Calculated properties

crystal & space group & functional & effective mass of electrons [m_e] \\
\hline
rock-salt LiBr & Fm-3m & r²SCAN & 0.36 \\